V₅Ru₂Fe (I4/mmm, No. 139)
functional: SevenNet-0 (machine-learned potential)
ΔEf: -0.3 eV per atom

CuI₂Br (P2₁/m, No. 11)
functional: DFT (PBEsol)
ΔEf: -0.4 eV per atom

Hg₄N₂ICl (P6₃/mmc, No. 194)
functional: DFT (PBEsol)
ΔEf: 0.1 eV per atom

ZrFe₄Ge₂ (P4₂/mnm, No. 136)
functional: DFT-LDA
remark: doubtful: it includes the strain energy of another functional's geometry
ΔEf: -0.3 eV per atom

Mn4Ir2Rh4Pt2Al3Ga (Fmm2)
functional: HSE06 hybrid DFT
remark: doubtful: it includes the strain energy of another functional's geometry
ΔEf: -0.9 eV per atom

SrPt2CuGa (I-4m2)
functional: r2SCAN+SOC
remark: doubtful: it includes the strain energy of another functional's geometry
ΔEf: -0.6 eV per atom

RbCdInI₆ (P312, No. 149)
functional: WC
remark: doubtful: it includes the strain energy of another functional's geometry
ΔEf: -0.9 eV per atom

Y₂Ir₄RhB₄ (Fmmm, No. 69)
functional: SevenNet-0 (machine-learned potential)
ΔEf: -0.7 eV per atom

Bi₂In₂Sb₂Se₉ (C2/m, No. 12)
functional: r2SCAN+D4
remark: doubtful: it includes the strain energy of another functional's geometry
ΔEf: -0.5 eV per atom

Ba₄SeTe₃ (Cmmm, No. 65)
functional: r2SCAN meta-GGA
ΔEf: -2.2 eV per atom

Ti₄Mo₄C₃N₅ (P3m1, No. 156)
functional: MACE-MPA-0 (machine-learned potential)
ΔEf: -0.7 eV per atom

SrCa₃Au₂O₄Cl₂ (Pm, No. 6)
functional: HSE06 hybrid DFT
ΔEf: -2.2 eV per atom

Na2CdSiSe2S2 (C2)
functional: DFT (PBEsol)
ΔEf: -0.8 eV per atom

holmium nickel borocarbide (HoNi₂B₂C) (I4/mmm, No. 139)
functional: r2SCAN meta-GGA
ΔEf: -0.5 eV per atom

TaNbCr₂B₄ (Cm, No. 8)
functional: MACE-MPA-0 (machine-learned potential)
ΔEf: -0.6 eV per atom

Rb₂WClI₂Br₃ (Fmm2, No. 42)
functional: r2SCAN meta-GGA
ΔEf: -1.2 eV per atom

Ce2CuPtIn (Pmc21)
functional: PET-OMat-S (machine-learned potential)
ΔEf: -0.7 eV per atom

W₂MoCrN₄ (P6̄m2, No. 187)
functional: WC
remark: doubtful: it includes the strain energy of another functional's geometry
ΔEf: -0.7 eV per atom

Ba₄Ga₆Al₈SiGe (I4̄2m, No. 121)
functional: SG4
ΔEf: -0.4 eV per atom

PdCu₂Sn₄ (R3̄m, No. 166)
functional: MACE-MPA-0 (machine-learned potential)
ΔEf: -0.1 eV per atom

Z-phase TaCrN (P4/nmm)
functional: HSE06 hybrid DFT
remark: doubtful: it includes the strain energy of another functional's geometry
ΔEf: -0.6 eV per atom

MgSn₇O₈ (Amm2, No. 38), isolated sheet, 1 layer
functional: rev-vdW-DF2
ΔEf: -1.5 eV per atom

Au2GaSn2 (Cmc21)
functional: PET-OMat-S (machine-learned potential)
ΔEf: -0.1 eV per atom

K₂Na₂HgAs₂ (R3̄m, No. 166)
functional: TM
remark: doubtful: it includes the strain energy of another functional's geometry
ΔEf: -0.4 eV per atom